First-principles data

Crystal; System; Theory; Electron affinity [eV]
Sn₂GeSe₆; freestanding sheet; hybrid DFT (HSE06); 5.31